First-principles data

| Crystal | Space group | Theory | Volume [Å³ per atom] |
|---|---|---|---|
| Li2NiCu9 | P-3m1 | DFT (PBEsol) | 11 |